First-principles data

| compound | symmetry | method | result |
|---|---|---|---|
| monoclinic ordered AuIn0.5Ga0.5O3 | C2/c | DFT (r2SCAN) | V_zz at the In nucleus 18.0 ×10²¹ V/m²; η_Q(In) 0.42; magnitude of the In quadrupole coupling constant 336 MHz; frequency of the uppermost In NQR line 55.3 MHz; V_zz at the Ga nucleus 9.05 ×10²¹ V/m²; η_Q(Ga) 0.04 |
| tetragonal In2Ag2Pd2ZrMg | P-4m2 | DFT (r2SCAN) | V_zz at the Ag nucleus 3.40 ×10²¹ V/m²; η_Q(Ag) 0.79 |
| tetragonal In8Mn4Ca | I4/mmm | DFT (r2SCAN) | volume magnetization μ_0M 0.62 T; spin polarization ratio at the Fermi level -32 % |
| Fe6Co5Ir | Immm | DFT (r2SCAN) | plasma frequency 5.80 eV; RMS Fermi velocity 6.12 ×10⁵ m/s; product of resistivity and mean free path 10.9 ×10⁻¹⁶ Ω m²; lowest free-carrier plasma energy 5.66 eV; Drude plasma energy (maximum over directions) 6.05 eV; electrical resistivity times electron mean free path (ρ·λ) for transport along the best axis 10.2 ×10⁻¹⁶ Ω m² |
| monoclinic Zr3Se4 | C2/m | DFT (r2SCAN) | bulk modulus 75.4 GPa |
| tetragonal GaNi2Ti2Sb | I-42d | r2SCAN+SOC | valence-band spin splitting 0.00 meV; SOC-induced conduction-band spin splitting 0.00 meV; spin-splitting parameter α of the conduction band 0.12 eV Å |
| monoclinic IrRuV2 | P2_1/m | DFT (r2SCAN) | volume magnetization μ_0M 0.12 T; spin polarization ratio at the Fermi level -34 % |
| tetragonal Zn5AgCu2Mg2 | P4/mbm | DFT (r2SCAN) | atomic volume 15.2 Å3/atom |
| AmZrF6 | Cmme | DFT (r2SCAN) | atomic volume 14.1 Å3/atom |
| rhombohedral Ca3Cr2Se6O18 | R-3c | r2SCAN+U | E_hull 0.0 meV per atom; D_calc 4.04 g/cm3 |
| orthorhombic CrTaGe | Pnma | DFT (r2SCAN) | density of states at the Fermi level 0.20 per eV per atom |
| monoclinic MnRbPO4 | P2_1 | r2SCAN+U | separation of the two highest valence bands in the VBM spin channel 0.38 eV |